Computed values

Within r2SCAN, the P–Re complex (PSe–ReW) in 2H-WSe₂ (2H polytype, at the measured lattice, charge 0, atom: Se with 1 Re at 2.51 Å, 2 W at 2.52 to 2.53 Å and 1 P at 3.22 Å, 2.5 Å from the defect) is found to have a ground-state Bader charge of Se of -0.45 e and a defect-induced change in the Bader charge on selenium of 0.09 e.